HSE06 gives a substitutional Cu impurity at the Y site in cubic Y2O3 (charge +1, spin 1/2, on the Y site with 6 O at a mean 2.28 Å, about C1 symmetry, nucleus: Cu with 4 O at 1.86 to 1.91 Å, part of the defect, 3.23 Å from the atom with the most spin) (remark: transition-metal guests' couplings missed their lab check) an A_iso(⁶³Cu) of -3.88 MHz and a ⁶³Cu anisotropic hyperfine constant b (A∥ = a + 2b) of 3.25 MHz.
PW6B95-D3(BJ)//ωB97X-D3(BJ) predicts that gas-phase ligand exchange between TiF4 and In(CH3)3 to form Ti(CH3)F3 and In(CH3)2F (remark: not checked against measurements) has a H(products) − H(reactants) at 298 K of 62.8 kJ mol⁻¹.